First-principles data

r2SCAN+rVV10 with HSE06 band edges predicts that Ga_Ge in Ge₈Te₇Se (space group R3m) (at (0.16, 0.84, 0.83) on the 9b Wyckoff position) has a transition level above valence band (0/-1) of 0.00 eV and a transition level below conduction band (0/-1) of 0.62 eV. r2SCAN+U predicts that Mg₂ScMoO₆ (space group P1) has a rms displacement at 298 K (Mg, a) of 0.071 Å, a rms displacement at 298 K (Mg, b) of 0.072 Å, a rms displacement at 298 K (Mg, c) of 0.075 Å, a rms displacement at 298 K (Sc, a) of 0.063 Å, a rms displacement at 298 K (Sc, b) of 0.064 Å and a rms displacement at 298 K (Sc, c) of 0.065 Å. r²SCAN gives Y₂AuZn₁₆ (space group R3m) a field gradient Vzz (Au) of -6.43 ×10²¹ V/m², a field gradient's asymmetry (Au) of 0.00, a quadrupole coupling size (Au) of 85.1 MHz and a highest NQR line (Au) of 42.5 MHz. HSE06 predicts that Cs3Ce3MnS8 (space group R-3m) has a theoretical band gap of 1.14 eV. r2SCAN+rVV10 predicts that PtBi3 (space group Im-3) has a field gradient Vzz (Pt) of -0.41 ×10²¹ V/m² and a field gradient's asymmetry (Pt) of 0.00. r²SCAN gives stillwellite-type BaBAsO₅ (evaluated at temperature T = 300 K) a lattice thermal conductivity of 1.9 W/(m K), an isotopically pure lattice thermal conductivity of 2.0 W/(m K), a lattice thermal conductivity in 100 nm grains of 1.7 W/(m K), a lattice thermal diffusivity of 0.96 mm²/s and a heat capacity weighted anharmonic linewidth percent of frequency of 2.7. r2SCAN+rVV10 gives BaAg₂GeSeS₃ (space group P1) a rms displacement at 298 K (Ge, a) of 0.099 Å, a rms displacement at 298 K (Ge, b) of 0.099 Å, a rms displacement at 298 K (Ge, c) of 0.099 Å, a rms displacement at 298 K (Se, a) of 0.125 Å, a rms displacement at 298 K (Se, b) of 0.113 Å and a rms displacement at 298 K (Se, c) of 0.111 Å. r2SCAN with HSE06 band edges gives a vanadium atom occupying a Sr lattice site in BaSr₃O₄ (space group Cmmm) (Wyckoff site 2b, x = 0.5, y = 0, z = 0, growth conditions minimizing the defect formation energy) a formation energy with Fermi level in mid gap of -0.24 eV. r2SCAN with HSE06 band edges gives S_O in LaGaOS₂ (space group Pbcm) (at the allowed chemical potentials that minimize its formation energy) a formation energy with Fermi level in mid gap of 1.26 eV. r²SCAN predicts that 193Ir Mössbauer spectroscopy of YSc₂IrO₈ (space group Cmmm) has a quadrupole splitting (Ir) of -2.16 mm/s, a field gradient Vzz (Ir) of -14.0 ×10²¹ V/m² and a field gradient's asymmetry (Ir) of 0.07. r2SCAN with spin–orbit coupling gives SrFeIrP₂ (space group I4̄m2) an orbital moments (spins along c, Fe) of -0.025 μB, an orbital moments (spins along c, Ir) of 0.008 μB, an orbital moments (spins along [110], Fe) of 0.072 μB and an orbital moments (spins along [110], Ir) of 0.016 μB. r2SCAN with spin–orbit coupling gives CrNi₂Cu (space group P4/mmm) a magnetic anisotropy constant of 0.49 MJ/m³ and a magnetic anisotropy energy of 0.14 meV per magnetic atom. HSE06 predicts that SrPdSbO6 (space group P312) has a theoretical band gap of 0.45 eV. r²SCAN gives Ba3YIr2O9 (space group P63/mmc) a field gradient Vzz (Ir) of 31.9 ×10²¹ V/m², a field gradient's asymmetry (Ir) of 0.00, a quadrupole coupling size (Ir) of 629 MHz and a highest NQR line (Ir) of 315 MHz. r2SCAN with HSE06 band edges predicts that interstitial Nb in BaNb2O6 (space group Pbam) (remark: further charges may be stable) has an emission width at 300 K (hole capture at charge +3) of 0.60 eV. r²SCAN gives Ba2CaWN4 (space group Fddd) (at 300 K) a four phonon percent of heat carrying phonons scattering of 23. r2SCAN with spin–orbit coupling predicts that Ba₅Bi₂O₂ (space group P4/mmm) (remark: The undoped crystal's own electrons and holes change the coefficient by 10 μV/K or more up to 10¹⁸ per cm³ at 300 K, up to 10¹⁹ at 600 K and up to 10¹⁹ at 900 K, and the second set's often at heavier doping and lower temperature too. Those values hang on the gap, and on giving electrons and holes the same relaxation time. r2SCAN usually makes a gap too narrow. HSE06 gives these bands a gap of 0.16 eV) has a undoped conductivity over relaxation time (a, 600 K) of 1.0 ×10¹⁸ per Ω m s. r2SCAN+rVV10 predicts that NpO₂F₂ (neptunyl difluoride) (space group R3̄m) has a magnetisation of 0.15 T. HSE06 gives O on As's site in Cd2GeSiAs4 (space group I-4) (remark: further charges may be stable) a transition level above valence band (+1/-1) of 0.47 eV and a transition level below conduction band (+1/-1) of 0.53 eV. r²SCAN predicts that a random solid solution of Cu₂Cd₀.₂₅Co₀.₇₅SnS₄ (space group I4̄2m) has a net spin moment of 0.00 μB/atom and a volume above Vegard's law of -0.2 %. r²SCAN predicts that La₈Co₄In (space group C2/m) has a Curie temperature of 105 K and a magnon bandwidth of 221 meV. r²SCAN gives CeScSi (space group I4/mmm) an electrons outside the atoms per formula unit of 0.05. r2SCAN+U gives Ti₂O₃ (dititanium trioxide) (space group C2/c) a theoretical band gap of 0.96 eV. In the lab, Ti2O3 (corundum) shows a band gap of 0.1 eV (approximate, low-temperature semiconducting phase). r²SCAN gives CaHfSi₂O₇ (space group C2) a rms displacement along one axis at 0 K (Ca) of 0.052 Å, a rms displacement along one axis at 0 K (Hf) of 0.028 Å, a rms displacement along one axis at 0 K (Si) of 0.040 Å and a rms displacement along one axis at 0 K (O) of 0.056 Å.